| formula | symmetry | case | functional | remark | result |
|---|---|---|---|---|---|
| Zr2YN3 | I4/mmm, no. 139 | interstitial H (H_i) | DFT (r2SCAN) | - | single-atom hydrogen binding energy in the host -1.00 eV; ΔV_rel(H_i) 3.2 Å^3; change in total magnetization of the cell upon insertion of one H atom 0.00 Bohr magnetons |
| Zr4NbN4 | I4/m | (310) surface | DFT (r2SCAN) | - | surface formation energy 1.7 J m⁻² |
| BiO2(001) surface | C2/c, no. 15 | - | r2SCAN+rVV10 | - | surface formation energy 1.0 J m⁻² |
| GaTe | I4/mcm, no. 140 | - | r2SCAN+rVV10 | - | net magnetic moment μ 0.0 μB/atom |
| BiZn2FeTi2P6O24 | R3, no. 146 | - | r2SCAN+U | the magnetic order is undecided | net magnetic moment μ 0.1 μB/atom |
| AuCsTe | Pmma, no. 51 | - | hybrid DFT (HSE06) | - | calculated band gap E_g 1.8 eV |
| Ta8Lu7LaO32 | C2, no. 5 | - | r2SCANh | - | crystallographic density D_x 9.51 g/cm^3; energy relative to competing phases 7 meV/atom |
| Mg3Rh3In | R-3m | - | DFT (r2SCAN) | - | crystallographic density D_x 6.87 g/cm^3; energy relative to competing phases 8 meV/atom; atomization energy per atom 3.93 eV/atom; DOS at E_F 0.29 per eV per atom |
| Bi2La4Te | P4/mmm, no. 123 | - | r2SCAN+rVV10 | - | calculated band gap E_g 0.0 eV |
| ZrIrSn | P-62m | (20-21) surface | DFT-PBEsol | - | surface formation energy 1.6 J m⁻² |
| Ag3RbTe2 | C2/m, no. 12 | - | r2SCANh | - | calculated minimum direct band gap 1.18 eV; calculated SOC-corrected band gap 1.05 eV; crystallographic density D_x 6.31 g/cm^3; energy relative to competing phases -17 meV/atom |
| Pd2Nb(110) surface | Immm, no. 71 | - | DFT (r2SCAN) | - | E_vac − E_F 4.7 eV |
| Pd6CuZn2 | P42/mnm | (301) surface | DFT (r2SCAN) | - | surface formation energy 1.5 J m⁻² |
| Bi2TlCa | P4/mmm, no. 123 | - | r2SCAN+rVV10 | - | crystallographic density D_x 9.24 g/cm^3; energy relative to competing phases 26 meV/atom; atomization energy per atom 2.88 eV/atom; DOS at E_F 0.36 per eV per atom |
| Sc6Te2Se | C2/m | - | r2SCAN+rVV10 | - | shear modulus μ 45 GPa; E 112 GPa |
| GaNi6Si | P4/mmm, no. 123 | - | DFT (r2SCAN) | - | crystallographic density D_x 8.70 g/cm^3; energy relative to competing phases -1 meV/atom; atomization energy per atom 4.79 eV/atom; DOS at E_F 0.63 per eV per atom |